Calculated properties

With AMSET without the carriers' screening of phonons (r2SCAN's bands fitted to HSE06's, with spin-orbit coupling), we obtain for tetragonal Ag2MgGeSe4 (I-4, No. 82) a ratio of POP to total scattering rate for electrons in the pristine crystal at T = 600 K of 89 %, a best-to-worst-axis S²σ ratio at 600 K from AMSET, at the electron concentration that maximizes the best-axis S²σ of 1.0, a maximum n-type power factor along the best axis at 600 K (AMSET) of 4.8 μW/(cm K²), a σ (AMSET, n_e = 10¹⁹ cm⁻³, T = 600 K) of 158 S/cm and a μ_e (n = 10¹⁹ cm⁻³, 600 K, AMSET) of 99 cm²/Vs.
With optB86b-vdW, we obtain for monoclinic CdSb2F8 (C2/c, No. 15) an average volume per atom of 14.8 A^3/atom.
With DFT-r2SCAN, we obtain for MgSn2O3 (Pnma) a κ_lat along the a axis at 300 K from the phonon Boltzmann equation in r2SCAN of 2.76 W m⁻¹ K⁻¹, a phonon thermal conductivity along b at 300 K from r²SCAN Boltzmann transport calculations of 6.34 W m⁻¹ K⁻¹, a lattice thermal conductivity along [001] at 300 K obtained by solving the BTE with r2SCAN force constants of 2.96 W m⁻¹ K⁻¹, a phonon MFP at 50% of cumulative κ_L at 300 K from the Boltzmann transport equation with r2SCAN of 24.7 nm, a κ_L (avg., isotopically pure, 300 K, r2SCAN-BTE) of 4.09 W m⁻¹ K⁻¹ and a r2SCAN BTE 4ph share of heat-carrying phonon scattering at T = 300 K of 10.4 %.
Calculations on orthorhombic Li3Cd2In3 (Immm, No. 71) with isotropic Eliashberg theory in r2SCAN yield a superconducting T_c within the isotropic approximation to Eliashberg theory of 0.7 K.
Calculations on Cu2Ti3V(PO4)6 (P1) with r2SCANh yield a formation enthalpy of -2.54 eV per atom.
With DFT-HSE06, we obtain for cubic Y2MgTe4 (Fd-3m, No. 227) a theoretical lowest direct bandgap of 1.32 eV, a theoretical band gap in the presence of spin-orbit coupling of 1.01 eV, a mass density of 4.82 g/cm3 and an E_compound − E_competing phases of 10 meV per atom.
Calculations on an orthorhombic Al2SiTe(010) slab (Pna21, No. 33) with DFT-r2SCAN yield an E_surf of 0.65 J m⁻².
With r2SCAN+rVV10, we obtain for hexagonal thallous phosphate (P63, No. 173) a mass density of 7.91 g/cm3, an E_compound − E_competing phases of -184 meV per atom and a cohesive energy per atom of 4.45 eV per atom.